DFT results

loss of one H from BHOC(CH3)(CHC(CH3)(O))* to form BOC(CH3)(CHC(CH3)(O))* and H* on molybdenum (321) was studied in harmonic transition-state theory on optB88-vdW//rev-vdW-DF2 (remark: the same calculation in rev-vdW-DF2 missed its lab check on barriers), where its log10 k_f(200 °C) in s⁻¹ equals 11.5, its log10 k_f(300 °C) in s⁻¹ equals 11.9, its log10 k_f(400 °C) in s⁻¹ equals 12.1 and its lg(k_rev/s⁻¹) at 300 °C, site-normalised, unit coverages equals 9.4.
Within harmonic transition-state theory on rev-vdW-DF2, SiO* + * → O* + Si* on Ru(0001), with * a surface site (remark: this method missed its lab check on barriers) is found to have a log10 k_f(200 °C) in s⁻¹ of 6.9, a log10 k_f(300 °C) in s⁻¹ of 7.9, a log10 k_f(400 °C) in s⁻¹ of 8.6, a lg(k_rev/s⁻¹) at 300 °C, site-normalised, unit coverages of 4.8 and a log10 of the reaction probability per incident gas molecule at 300 °C of 0.0.